Computed values

| compound | symmetry | system | functional | remark | result |
|---|---|---|---|---|---|
| Ru at the Σ17 (530)[001] STGB in bcc Mo | - | substituting for Mo 0.5 Å from the boundary plane, one solute atom per 0.87 nm² | r2SCAN | this method missed its lab check | E_seg vs. substitutional solute in bulk Mo (E_seg < 0: segregation favored) -1.11 eV |
| a free-standing (011) film of 8 cation layers cut from monoclinic (P21/c) HfO2 | - | with 3 × (O added as a peroxide) on each face per 37 Å² cell | r²SCAN+rVV10 | not checked against measurements | average bond length d_avg in cation layer 1 counted from the side where the vacuum level is higher 2.120 Å; average bond length d_avg in cation layer 2 counted from the side where the vacuum level is higher 2.121 Å; average bond length d_avg in cation layer 3 counted from the side where the vacuum level is higher 2.128 Å; average bond length d_avg in cation layer 4 counted from the side where the vacuum level is higher 2.125 Å; average bond length d_avg in cation layer 5 counted from the side where the vacuum level is higher 2.124 Å; average bond length d_avg in cation layer 6 counted from the side where the vacuum level is higher 2.133 Å |
| EtOH adsorbed on amorphous Si3N4 with 4.3 NH2 and 4.3 NH per nm² | - | coverage 0.86 per nm², intact | HSE06-D3//r²SCAN+rVV10 | not checked against measurements; one small patch, and a learned potential made the glass; the surface is metastable, as it has a lower form | adsorption energy, negative when adsorption is favourable -0.83 eV |
| pristine NiSi(010) in the Pnma setting with b as the smallest lattice parameter | - | N atom (in H7NSi3; bonded to 3 Si, and to Si of the surface) of reacted trisilylamine (split into H7NSi3 (on Ni and Si), H (on Si) and H (on Ni)), coverage 0.89 per nm² | RPBE ΔSCF on r²SCAN+rVV10 geometries | its lab check passed, but had no case like this; the thin slab distorts; the surface is metastable, as it has a lower form; other products may be lower | N 1s binding energy (referenced to the Fermi level, calibrated to one measured line) 398.37 eV |
| diamond-cubic Ge | Fd-3m | interstitial H atom, in the lowest form on its migration path | r2SCAN | this method missed its lab check | relaxation volume in charge state +1 with the Fermi level at the valence band maximum 12.8 Å³; trace of the relaxation volume tensor for q = +1, E_F at the CBM 20.2 Å³ |
| Zr2NiAs2 | P63/mmc | r2SCAN structure | LAK | - | average Fermi velocity 5.05 ×10⁵ m/s |
| Li + Zn system (two neutral atoms in free space) | - | lowest electronic state found, spin-unrestricted | scalar-relativistic ωB97M-V | unlike r2SCAN's | twice the total spin projection (2S_z) at 0.3 Å 1; twice the total spin projection (2S_z) at 0.35 Å 1; twice the total spin projection (2S_z) at 0.4 Å 1; twice the total spin projection (2S_z) at 0.45 Å 1; twice the total spin projection (2S_z) at 0.5 Å 1 |
| polar orthorhombic (Pca21) ZrO2 with Ti on 6.25% of the cation sites | - | clamped to the polar phase's (001) plane at +3% biaxial strain, in its own lowest orientation, one quasi-random Zr30Ti2O64 cell | r²SCAN+rVV10 | - | average volume per cation 34.94 Å³; half the trace of the in-plane stress tensor (tensile positive) 7.4 GPa |
| bare (110) face of tungsten | - | Mo(CO)6 adsorbed on a full inhibitor layer of N,N-dimethylaniline (bound by PhNMe2 → C8H10N* + ½ H2; 2.0 per nm²), less one molecule per cell,, 1.48 nm² cell, gas at 10 Pa | transition-state theory on r²SCAN+rVV10 | not checked against measurements; the adsorbed molecule has taken so much charge that it has all but reacted; with estimated vibrations | log10 of the equilibrium fractional coverage by the intact molecule at 250 °C, ignoring reactions 0.0 |
| wurtzite AlN with 33.3% In on the cation sublattice | - | (0001) film at +3% biaxial strain, one quasi-random Al32In16N48 cell, uniform polarization reversal through the layered hexagonal structure | HSE06 on r²SCAN+rVV10 geometries | not checked against measurements | polarization switching barrier 334.6 meV per formula unit |
| AlH3(N(CH3)3) adsorbed on Al/Ni-terminated NiAl(110) precovered with 6.4 Cl per nm² | - | 0.94 nm² cell | r²SCAN+rVV10//rev-vdW-DF2 | the same calculation in rev-vdW-DF2 missed its lab check on clean surfaces; the layer rearranges into a higher form than its reference, and a lower one may exist; the search may have missed a lower arrangement of the layer | surface binding energy of the adsorbate, E_b (negative if bound) -3.01 eV; weakening of adsorption relative to the clean surface (positive if weaker) -0.67 eV |
| cluster of 5 Rh atoms on TiN(111) where the next N layer is replaced in full by O | - | lowest form found, unreacted with the surface | RPBE | the same calculation in r2SCAN+rVV10 missed its lab check; rests on an intact structure that is metastable against reacting with the surface; an idealized termination | E_b/n relative to isolated adatoms (positive = attractive) 1.18 eV; E_detach (one atom to an isolated adatom) 1.46 eV; excess energy per atom relative to the bulk metal 2.20 eV; E_b/n relative to isolated gas-phase atoms (positive = bound) 2.78 eV; reaction energy for dissociation into adsorbed fragments of 3 and 2 atoms 3.42 eV |
| aqueous [MoO3(C2H2O3)]²⁻ | - | trigonal bipyramidal, singlet, ligand bound by 1 alcohol O and 1 carboxyl O; ligand, in any protonation state: glycolate | B3LYP-D4/C-PCM with 12 explicit outer waters | - | mean bond length from Mo to the ligand's alcohol O 1.978 Å; average bond distance between Mo and the carboxyl O of the ligand 2.298 Å; mean Mo–oxo bond distance 1.746 Å; number of hydrogen bonds accepted from the solute by outer-shell water molecules 0.00; number of H-bonds accepted by the solute from the outer waters 7 |
| OH⁺ + Lu(OH) + 2e⁻ fragmentation channel of gas-phase Lu(OH)2 under electron impact | - | - | ωB97M-V//ωB97X-D3(BJ) | not checked against measurements | thermochemical threshold at 0 K 17.34 eV |
| a-In-Ga-O (cation ratio In:Ga = 1:1) | - | O atom (neighbours Ga at 1.88 Å (which has 5 O), In at 2.15 Å (5 O), In at 2.16 Å (5 O), In at 2.33 Å (7 O)), defect-free, quenched sample 1, 1 eV broadening, energy scale calibrated to ZnO's measured peak | r²SCAN with a full core hole | such values missed their lab check; a learned potential made the glass | rising-edge energy at 0.25 Mb in the O K-edge absorption spectrum 532.11 eV; normalized first moment of the O K-edge XAS spectrum over 528–548 eV 538.62 eV; energy of the 1st of 3 peaks in the oxygen K-edge X-ray absorption spectrum 534.3 eV; photon energy of O K-edge absorption peak 2 of 3 537.8 eV; O K-edge XANES peak position (peak 3 of 3) 541.5 eV |
| Ni2In3 | P-3m1 | (10-11) top surface, current along [-12-10], single crystal with fully diffuse surfaces | r²SCAN + a Boltzmann size-effect model | not checked against measurements; its bulk resistivity comes from a calculation that missed its lab check | electrical resistivity as a 5 nm thin film at 295 K 18.7 μΩ cm; electrical resistivity as a 10 nm thin film at 295 K 12.9 μΩ cm; electrical resistivity as a 20 nm thin film at 295 K 9.71 μΩ cm |
| gaseous GaCl2(Me-amd) | - | name: dichloro(N,N'-dimethylacetamidinato)gallium | binary-encounter-Bethe (BEB) theory on Hartree-Fock orbitals with an ωB97M-V threshold | not checked against measurements | σ_max (total electron-impact ionization) 21.8 Å²; electron energy E_max at peak ionization cross section 77 eV |
| a-In–Ga–Zn–O with cation ratio In:Ga:Zn = 4:2:3 | - | Ga atom (bonded to 4 O at 1.84 to 1.88 Å), defect-free, quenched sample 2 | r²SCAN with semicore states | such values missed their lab check; a learned potential made the glass | ⁷¹Ga quadrupole coupling constant (C_Q) -9.2 MHz |
| zinc-blende AlSb | - | 300 K, relaxation-time approximation | HSE06 (partly with r²SCAN force constants) + Boltzmann transport (3- and 4-phonon and isotope scattering) | - | phonon mean free path Λ corresponding to a normalized cumulative thermal conductivity of 10% 75 nm; phonon mean free path Λ corresponding to a normalized cumulative thermal conductivity of 50% 370 nm; phonon mean free path Λ corresponding to a normalized cumulative thermal conductivity of 90% 2500 nm |
| TiSi2 | Fddd | randomly placed Si atoms on Ti sites, 11.9 per 100 lattice sites, or 36% of the Ti sites | PBEsol | the lattice partly rebuilt itself on relaxing; a cell changed shape, which a film might not allow; not fully relaxed | d_min(Ti–Ti) 2.97 Å; smallest separation between any titanium atom and its nearest silicon neighbour 2.47 Å; d_min(Si–Si) 2.32 Å |
| bare α-Al2O3 (0001) substrate | - | Cl atom (bonded to Hf) of intact adsorbed HfCl4, coverage 0.73 per nm² | r²SCAN on r²SCAN+rVV10 geometries | at best metastable, as a reacted form is lower | ground-state q_Bader(Cl) -0.63 e; atoms-in-molecules (AIM) charge on Cl with the core vacancy present and its charge counted 0.06 e; adsorbate Bader electron gain in the core-hole state (overstates charge transfer) 0.19 |
| polar dissociation of an isolated H2O molecule to OH⁻ and H⁺ by electron impact | - | - | r²SCAN-D4//ωB97X-D3(BJ) | not checked against measurements | thermochemical threshold at 0 K 16.86 eV |
| perovskite SrHfO3 with 1 Ca for Hf and 1 O vacancy in 8 formula units | - | lowest arrangement found, stress-free, space group P1, pseudocubic axes a ≤ b ≤ c, single domain at 0 K and fixed strain | r²SCAN+rVV10 with PBEsol's Born charges and ε∞ | this method missed its lab check | mean zero-frequency dielectric permittivity ε(0) 28.4; static relative permittivity along the a axis 30.3; static permittivity ε_b 26.2; c-axis static dielectric constant 28.7 |
| gaseous CoMe(CO)2⁻ | - | doublet, anion of: dicarbonyl(methyl)cobalt | ωB97X-D3(BJ) | - | Hirshfeld atomic charge of Co -0.08 e; methyl ligand Hirshfeld charge q(Me) -0.40 e; lowest CO ligand charge (Hirshfeld) -0.27 e; maximum Hirshfeld partial charge among the CO ligands -0.25 e; Hirshfeld atomic spin population of cobalt 1.33; Hirshfeld spin population on CH₃ 0.04 |
| Si–C bond cleavage in the low-k organosilicate cluster model Si(OH)3–CH3 by OH⁻ with N(CH3)4⁺ in aqueous solution | - | 3 further explicit waters, etchant at 1 mol/L, its parts already together, associative path | ωB97M-V/C-PCM//B3LYP-D4 | this method missed its lab check; B3LYP-D4 and ωB97M-V disagree, so the saddle may be misplaced | ΔG‡(25 °C, largest rise from reactants or any earlier minimum) 121.9 kJ mol⁻¹; lg(k/s⁻¹) per bond from Eyring theory at 25 °C and c(preassociated etchant) = 1 mol/L -8.6 |
| a shorted capacitor of polar (Pca21) Hf0.5Zr0.5O2 (001) between W(110) electrodes | - | 8 cation planes thick, ordered alloy, bcc W strained to fit the film, abrupt single-domain model, polarization counted from cubic fluorite, with 1/2 O removed and 1/2 F added for each outermost cation at its top interface, polarized away from the top interface | RPBE on r²SCAN+rVV10 geometries | the same calculation in HSE06 missed its lab check | electron injection barrier at the electrode from which the polarization points away 1.21 eV; electron Schottky barrier height with polarization pointing toward the interface 1.68 eV; hole barrier height for polarization directed away from the interface 2.96 eV; φ_Bp at the interface where P points from the film into the electrode 2.48 eV |
| Ru + Xe system (two neutral atoms in free space) | - | lowest electronic state found, relative to the separate atoms | scalar-relativistic ωB97M-V | not checked against measurements | potential energy of interaction with the atoms 1.4 Å apart 51.29 eV; potential energy of interaction with the atoms 1.5 Å apart 33.89 eV; potential energy of interaction with the atoms 1.6 Å apart 22.50 eV; potential energy of interaction with the atoms 1.8 Å apart 9.541 eV; potential energy of interaction with the atoms 2 Å apart 3.793 eV; potential energy of interaction with the atoms 2.2 Å apart 1.332 eV |
| gas-phase reaction BH2N(C(CH3)(NCH(CH3)2))(CH(CH3)2) → BH2N(C(CH3)(NCHCH3))(CH(CH3)2) + CH3 | - | - | r²SCAN-D4//PBE0-D3(BJ) | not checked against measurements | ΔH_298K of reaction 280.9 kJ mol⁻¹ |
| 3C-SiC | - | substitutional H impurity at the C site, charge +3, no free-carrier scattering, 1e20 defects/cm³ | HSE06 (partly with r²SCAN force constants) + T-matrix and Boltzmann transport | the same calculation in r2SCAN missed its lab check on dopants that give free carriers; the defect's scattering is probably a little low; from a small supercell, whose images affect the defect strongly; rough, as an atom is too loosely held to be harmonic | phononic thermal conductivity k_ph at 200 K 242 W/mK; phononic thermal conductivity k_ph at 400 K 154 W/mK; phononic thermal conductivity k_ph at 600 K 115 W/mK |
| pre-reaction complex in the gas-phase reaction of HfI4 with B(OH)(OSiH3)2 to give Hf(OB(OSiH3)2)I3 and HI | - | singlet; second reactant: a molecular model of boron's hydroxyl; surface modeled: silica | ωB97M-V//ωB97X-D3(BJ) | not checked against measurements | H_rel (298 K, separated reactants as zero) -62.5 kJ mol⁻¹ |
| reaction Ru(Me-amd)2* → Ru(Me-amd)* + Me-amd* on Ru/Si-terminated CsCl-type RuSi(110) | - | Me-amd: N,N'-dimethylacetamidinate | RPBE//rev-vdW-DF2 | this method puts whole depositions too far uphill | reaction energy for separately adsorbed reactants and products -0.02 eV |
| Nb | Im-3m | freestanding 0.94-nm-thick (110)-oriented thin film, 4 atomic layers | PBEsol + non-self-consistent spin-orbit coupling on rescaled r²SCAN geometries | - | N(E_F) 1.23 states/(eV atom) |